Calculated properties

Task: estimate the harmonic transition-state theory on optB88-vdW//rev-vdW-DF2 result for bond cleavage in adsorbed SiClCH₃ yielding SiCH₃* + Cl* on the Mo/Si termination of tetragonal MoSi₂(110) (remark: the same calculation in rev-vdW-DF2 missed its lab check on barriers).
Answer: log10(kf/s⁻¹) at 200 °C 12.5, log10(kf/s⁻¹) at 300 °C 12.5, log10(kf/s⁻¹) at 400 °C 12.5 and base-10 logarithm of the per-site reverse rate constant in s⁻¹ at 300 °C and unit coverages 8.9

Q: What does harmonic transition-state theory on RPBE//rev-vdW-DF2 give for SiI₂OH(a) → SiI₂(a) + OH(a) at the Si-terminated Mo₅Si₃(110) surface?
A: The log10(kf/s⁻¹) at 200 °C is 8.7, the log10(kf/s⁻¹) at 300 °C is 9.4, the log10(kf/s⁻¹) at 400 °C is 10.0 and the base-10 logarithm of the per-site reverse rate constant in s⁻¹ at 300 °C and unit coverages is 8.3.

Task: estimate the harmonic transition-state theory on RPBE//rev-vdW-DF2 result for Ni(CH₂CHCH₂)₂* → Ni(CH₂CHCH₂)* + CH₂CHCH₂* on the (110) face of NiAl, Al/Ni-terminated, with 2.1 CH₂CHCH₂ nm⁻² preadsorbed (0.94 nm² surface supercell) (remark: may be too fast, as any rise to the separated fragments isn't counted; the reactant is unbound in this method, so this means little).
Answer: log10(kf/s⁻¹) at 200 °C 11.8, log10(kf/s⁻¹) at 300 °C 12.2 and log10(kf/s⁻¹) at 400 °C 12.4

Task: estimate the harmonic transition-state theory on optB88-vdW//rev-vdW-DF2 result for SiH₃N(CH₃)₂* dissociation to SiH₂N(CH₃)₂* + H* over Br-precovered (8.8 nm⁻²), Si-terminated C54-TiSi₂(111) (1.36 nm² surface supercell) (remark: the same calculation in rev-vdW-DF2 missed its lab check on clean surfaces' barriers; the surface itself rearranges; an adsorbed state may be short-lived; it may split as it lands; the layer has a lower arrangement that the search missed; the search may have missed a lower arrangement of the layer; may include a further rebuilding of the surface; the layer is metastable; may be too fast, as any rise to the separated fragments isn't counted).
Answer: log10(kf/s⁻¹) at 200 °C -3.8, log10(kf/s⁻¹) at 300 °C -1.1 and log10(kf/s⁻¹) at 400 °C 0.8